{"formula": "monoclinic TiZrHf₂O₈", "sg": "Pm, #6", "case": "+3% uniaxial strain parallel to [001]", "xc": "DFT-HSE06", "computed VBM–CBM gap [eV]": 5.11}